According to r2SCAN+rVV10, Co(CO)3(NO) on fluorinated monoclinic HfO2(-111) with 18.3 F/nm² (intact molecule, surface coverage 0.76 nm^-2) (remark: the surface is metastable, as it has a lower form) has a deformation energy of the surface of 0.01 eV, a deformation energy of the adsorbate of 0.00 eV, an interaction energy of the deformed adsorbate and surface of -0.60 eV and a nonlocal dispersion term of the adsorption energy of -0.38 eV.

At the r2SCAN+rVV10 level, pyridine adsorbed on bare Ru(0001) (coverage 0.99 per nm², intact) shows a deformation energy of the surface of 0.18 eV, a deformation energy of the adsorbate of 0.92 eV, an interaction energy of the deformed adsorbate and surface of -3.89 eV and a nonlocal dispersion term of the adsorption energy of -0.72 eV.

According to r2SCAN+rVV10, trisilylamine adsorbed on a free monolayer of h-BN (intact molecule, surface coverage 0.74 nm^-2) has a deformation energy of the surface of 0.00 eV, a deformation energy of the adsorbate of 0.05 eV, an interaction energy of the deformed adsorbate and surface of -0.53 eV and a nonlocal dispersion term of the adsorption energy of -0.32 eV.

At the r2SCAN+rVV10 level, HfCl4 on α-cristobalite SiO2(101) with 4.9 Si-H/nm² (intact molecule, surface coverage 0.61 nm^-2) shows a deformation energy of the surface of 0.00 eV, a deformation energy of the adsorbate of 0.02 eV, an interaction energy of the deformed adsorbate and surface of -0.41 eV, a nonlocal dispersion term of the adsorption energy of -0.28 eV, a zero-point energy change on adsorption of 0.01 eV and a highest harmonic wavenumber of the adsorbate of 397 cm-1.

According to r2SCAN+rVV10, HfCl4 adsorbed on β-Si3N4(0001) with 6.0 F and 6.0 NH per nm² (coverage 0.67 per nm², intact) has a deformation energy of the surface of 0.07 eV, a deformation energy of the adsorbate of 0.20 eV, an interaction energy of the deformed adsorbate and surface of -0.93 eV, a nonlocal dispersion term of the adsorption energy of -0.39 eV, a zero-point energy change on adsorption of 0.02 eV and a highest harmonic wavenumber of the adsorbate of 388 cm-1.

According to r2SCAN+rVV10, H2 adsorbed on W(110)-(2×1)-O with 0.5 ML O in threefold hollows (intact molecule, surface coverage 0.88 nm^-2) (remark: at best metastable, as a reacted form is lower in r2SCAN+rVV10) has a deformation energy of the surface of 0.00 eV, a deformation energy of the adsorbate of 0.00 eV, an interaction energy of the deformed adsorbate and surface of -0.06 eV, a nonlocal dispersion term of the adsorption energy of -0.04 eV, a zero-point energy change on adsorption of 0.03 eV and a highest harmonic wavenumber of the adsorbate of 4385 cm-1.

At the r2SCAN+rVV10 level, SF6 adsorbed on bare Si(100), with buckled dimers (p(2×2)) (coverage 0.85 per nm², intact) (remark: at best metastable, as a reacted form is lower in r2SCAN+rVV10) shows a deformation energy of the surface of 0.00 eV, a deformation energy of the adsorbate of 0.00 eV, an interaction energy of the deformed adsorbate and surface of -0.26 eV and a nonlocal dispersion term of the adsorption energy of -0.20 eV.

According to r2SCAN+rVV10, CH4 on clean Cu(111) (intact molecule, surface coverage 1.14 nm^-2) has a deformation energy of the surface of 0.00 eV, a deformation energy of the adsorbate of 0.00 eV, an interaction energy of the deformed adsorbate and surface of -0.16 eV, a nonlocal dispersion term of the adsorption energy of -0.11 eV, a zero-point energy change on adsorption of 0.01 eV and a highest harmonic wavenumber of the adsorbate of 3132 cm-1.

According to r2SCAN+rVV10, iPrOH adsorbed on Si0.5Ge0.5(100)-(2×1), with one H on each dimer atom (coverage 0.82 per nm², intact) (remark: one random arrangement of the alloy) has a deformation energy of the surface of 0.01 eV, a deformation energy of the adsorbate of 0.01 eV, an interaction energy of the deformed adsorbate and surface of -0.39 eV and a nonlocal dispersion term of the adsorption energy of -0.23 eV.

At the r2SCAN+rVV10 level, SiH(NMe2)3 adsorbed on bare Cu2O(111) (intact molecule, surface coverage 0.81 nm^-2) (remark: at best metastable, as a reacted form is lower in r2SCAN+rVV10) shows a deformation energy of the surface of 0.63 eV, a deformation energy of the adsorbate of 0.63 eV, an interaction energy of the deformed adsorbate and surface of -2.98 eV and a nonlocal dispersion term of the adsorption energy of -0.69 eV.

According to r2SCAN+rVV10, AlMe3 adsorbed on bare Pd(111) (coverage 0.95 per nm², intact) (remark: partly dissociated, with a bond stretched by over 18%) has a deformation energy of the surface of 0.16 eV, a deformation energy of the adsorbate of 3.40 eV, an interaction energy of the deformed adsorbate and surface of -5.93 eV and a nonlocal dispersion term of the adsorption energy of -0.57 eV.

At the r2SCAN+rVV10 level, Si2Cl6 adsorbed on Ir(111)-(2×2)-O with 0.25 ML O in fcc hollows (intact molecule, surface coverage 0.98 nm^-2) (remark: at best metastable, as a reacted form is lower in r2SCAN+rVV10) shows a deformation energy of the surface of 0.04 eV, a deformation energy of the adsorbate of 0.17 eV, an interaction energy of the deformed adsorbate and surface of -1.19 eV and a nonlocal dispersion term of the adsorption energy of -0.78 eV.